Calculated properties

Sr$_2$PdCuAs$_4$, (110) slab, ~8 Å thick, indexed on the ordered crystal's axes, outermost Pd replaced by Co | optB88-vdW | theoretical energy band gap: 0.00 eV
LaY$_2$AlO$_6$ (R3, No. 146) | SevenNet-l3i5+D3(BJ) (machine-learned potential) | elastic stiffness constant C$_{44}$: 52.08 GPa | maximum zone-centre vibrational frequency of the computational cell: 665.9 1/cm | Poisson's ratio (Voigt–Reuss–Hill average): 0.312 | longitudinal acoustic velocity (polycrystalline average): 6.413 km s⁻¹ | polycrystalline transverse sound velocity: 3.351 km s⁻¹ | θ$_D$ from elastic constants: 476.8 K
Sr$_4$Hf$_3$ZrO$_{12}$ (P$\bar{1}$, No. 2), N replacing O (site 6 of 6), 1/24 substitution | HSE06 | lattice parameter a: 5.765 Å | b: 5.803 Å | c lattice constant: 8.228 Å | ⟨d⟩ from the doped site to its 2 NNs: 2.156 Å | volume change per atom: 0.587 %
WPt (Amm2), Pd substituting for Pt (next to 4 Pt and 8 W), 1 in 18 | LDA (remark: doubtful: it includes the strain energy of another functional's geometry) | substitution energy: 0.46 eV
HfZrSeTe3 (Cm), I substituting for Te (site 2 of 3), 1 in 18 | r2SCAN+D3(BJ)-ATM (remark: doubtful: it includes the strain energy of another functional's geometry) | substitution energy: -0.33 eV
RhPt$_4$Al$_5$ (P4/m, No. 83), neutral N interstitial, 30-atom host supercell | GGA-PBEsol | density of electronic states g(E) within roughly 0.4 eV on either side of the Fermi level: 0.290 states/eV per atom
MnAl3 (P42/mnm), (100) surface, 9.3 Å film | r²SCAN (remark: doubtful) | net magnetization: 0.36 μB/atom
Cu$_3$FeS$_4$ (I$\bar{4}$2m, No. 121), Sb replacing Fe, 1/4 substitution | GGA-PBEsol | lattice parameter a: 5.191 Å | c lattice constant: 10.27 Å | ⟨d⟩ from the doped site to its 4 NNs: 2.422 Å | volume change per atom: 3.216 %